Computed values

According to DFT-r2SCAN, LiHgPb$_2$ (space group #123) has a formation energy per atom of -0.14 eV atom⁻¹.
At the r²SCAN+DMFT at 600 K with a fixed double counting, paramagnetic level, NdCoIn$_2$ (space group #51) (double counting: fixed, bands: r2scan, kelvin: 600) (remark: 4f levels left out; 4f moments left out) shows a paramagnetic DMFT band gap of 0.0 eV, a maximum persistent local magnetic moment along one axis in the paramagnetic state (DMFT) of 0.73 Bohr magnetons and a highest DMFT-calculated instantaneous local moment along the quantization axis of 1.57 Bohr magnetons.